YFe2Si2 (I4/mmm), Cu substituting for Fe, 1 in 10
functional: DFT-PBEsol
a-axis length: 3.905 angstrom
c: 9.533 angstrom
⟨dNN⟩ (dopant site, 4-fold coordination): 2.338 angstrom
ΔV_atom/V_atom: 0.341 %

InAl3O6 (R3), neutral aluminum monovacancy (site 1 of 3), cell size N_atoms = 40
functional: PBE+D3
total spin moment ms of the cell: 3 Bohr magnetons
largest single-site spin moment (m_max): 0.355 Bohr magnetons

NbMo5 (Cmmm)
functional: PET-MAD-S 1.6 (machine-learned potential)
modulus of rigidity (Hill average): 89.62 GPa
isotropic Young's modulus in the Voigt–Reuss–Hill (VRH) scheme: 228.1 GPa

Ga4AlPAs4 (P1)
functional: DFT-PBE
a-axis length: 4.025 angstrom
unit-cell parameter b: 4.027 angstrom
c: 16.60 angstrom

Ru2PAs (Pmn21)
functional: DFT-PBE
density of states within about 0.2 eV of the Fermi energy: 0.587 states/eV per atom

Al7InGa2P10 (Pm)
functional: DFT-PBE
calculated band gap: 1.5 eV

CoPt, (11-20) thin film, approx. thickness: 8 Å, orientation: {110} (parent cubic basis)
functional: DFT (LDA)
a-axis length: 4.467 angstrom
unit-cell parameter b: 4.588 angstrom
avg. NN distance rNN: 2.479 angstrom
thickness d from the bottommost to the topmost atom: 6.578 angstrom

pseudobrookite-type Ti3O5
functional: DFT-PBEsol
net spin moment: 0.2 Bohr magnetons per atom